DFT results

Calculations on GaN (P63mc) with Sc on 2.78% of the Ga sites (1.2×10²¹ cm⁻³) (periodic array of neutral dopants, at the undoped r2SCAN lattice, no spin-orbit coupling) with TASK on r2SCAN geometries (remark: not checked against measurements) yield a host-band free-carrier count per dopant of 0.00.
With LAK on r2SCAN geometries, we obtain for 3C-SiC (F-43m) with O on 1.56% of the Si sites (7.6×10²⁰ cm⁻³) (periodic array of neutral dopants, at the undoped r2SCAN lattice, site symmetry mm2, no spin-orbit coupling) (remark: not checked against measurements; one dopant per cell can't show mixed charge states) a host-band free-carrier count per dopant of 0.00.
With LAK on r2SCAN+rVV10 geometries, we obtain for 2H-MoS2:O (P63/mmc, [O] = 7.7×10²⁰ cm⁻³, 2.08% of S sites) (periodically doped bulk layered solid, neutral dopants, cell held at the pristine r2SCAN+rVV10 size and shape, no spin-orbit interaction) (remark: not checked against measurements) a host-band free-carrier count per dopant of 0.00.
With LAK on r2SCAN geometries, we obtain for Ga-doped InSb (F-43m, 4.5×10²⁰ cm⁻³, 3.12% of In sites substituted) (periodic dopant array, charge state q = 0, cell fixed to the undoped r2SCAN+rVV10 lattice, no SOC) (remark: not checked against measurements) a host-band free-carrier count per dopant of 0.00.
With TASK on r2SCAN geometries, we obtain for InP (F-43m) with Sb on 6.25% of the P sites (1.2×10²¹ cm⁻³) (periodic array of neutral dopants, at the undoped r2SCAN+rVV10 lattice, no spin-orbit coupling) (remark: not checked against measurements) a host-band free-carrier count per dopant of 0.00.
Calculations on monoclinic β-Ga2O3 (C2/m) with 1.67% of the Ga atoms replaced by Lu (6.3×10²⁰ cm⁻³) (dopants: neutral and periodic, site neighbors: 6 O, lattice: undoped r2SCAN, SOC: off) with TASK on r2SCAN geometries (remark: not checked against measurements) yield a host-band free-carrier count per dopant of 0.00.
With TASK on r2SCAN geometries, we obtain for Tl-doped 3C-SiC (F-43m) with 6.25% of the C sites substituted (3.0×10²¹ cm⁻³) (periodic dopants in the neutral charge state, lattice vectors of the r2SCAN-relaxed undoped host, spin-orbit effects omitted) (remark: not checked against measurements; one dopant per cell can't show mixed charge states) a host-band free-carrier count per dopant of 0.00.
With LAK on r2SCAN geometries, we obtain for Mn-substituted 4H-SiC (P63mc, 2.78% of Si atoms replaced, dopant density 1.3×10²¹ cm⁻³) (r2SCAN cell dimensions of the dopant-free crystal, periodic neutral dopants, k site 4-fold coordinated by C, local point group 3m, spin-orbit effects excluded) (remark: not checked against measurements; another form is close in energy, and other methods may prefer it; one dopant per cell can't show mixed charge states) a host-band free-carrier count per dopant of 0.00.
Calculations on anatase TiO2 (I41/amd) with Si on 6.25% of the Ti sites (1.8×10²¹ cm⁻³) (periodic array of neutral dopants, at the undoped r2SCAN lattice, no spin-orbit coupling) with r²SCAN (remark: not checked against measurements) yield a host-band free-carrier count per dopant of 0.00.
Calculations on 2H-MoSe2:O (P63/mmc, [O] = 3.2×10²⁰ cm⁻³, 1% of Se sites) (periodically doped bulk layered solid, neutral dopants, cell held at the pristine r2SCAN+rVV10 size and shape, no spin-orbit interaction) with LAK on r2SCAN+rVV10 geometries (remark: not checked against measurements) yield a host-band free-carrier count per dopant of 0.00.
With TASK on r2SCAN geometries, we obtain for β-Ga2O3 (C2/m) with Y on 1.67% of the Ga sites (6.3×10²⁰ cm⁻³) (periodic array of neutral dopants, site beside 6 O, at the undoped r2SCAN lattice, no spin-orbit coupling) (remark: not checked against measurements) a host-band free-carrier count per dopant of 0.00.